Calculated properties

Ir2Co3 (space group Immm) was studied in PBE, where its total magnetic moment per atom equals 0.95 μB/atom.